HSE12 run on CdAl₄P₄Se (space group R3m, No. 160) finished: calculated bandgap energy = 2.54 eV
GGA-PBEsol run on TaW2 (space group Cmcm), on the lattice of TaNb2 (remark: without LO-TO splitting) finished: highest optical phonon frequency at Γ = 181 cm^-1
BEEF-vdW run on rock-salt tin telluride, +2% uniaxial strain along [110] finished: strain energy per atom = 2.002 meV per atom, tension-positive uniaxial stress = 0.944 GPa
HSE06+D3(BJ) run on InGaSe2Te (space group Cm), -2.25% biaxial strain in the (001) plane, other dimensions held (remark: doubtful: the run may have ended in a false, metastable or unconverged electronic or spin state) finished: calculated bandgap energy = 0.20 eV
r²SCAN run on TaRuCu₄ (space group F4̄3m, No. 216) finished: lowest zone-centre optic mode frequency (negative when imaginary) = 112.0 cm^-1
PET-OMat-S (machine-learned potential) run on Ga₆N₅As (space group P31m, No. 157) finished: average volume per atom = 13.3 Å^3/atom
r²SCAN run on Y₄Si₂N (space group I4/mmm, No. 139) finished: N(E) within ~0.2 eV of EF = 0.699 states/eV per atom
r2SCAN+rVV10 run on In₃Al₂NAs₄ (space group Imm2, No. 44), on the lattice of In3Al2NP4 finished: N(E) within ~0.2 eV of EF = 0.014 states/eV per atom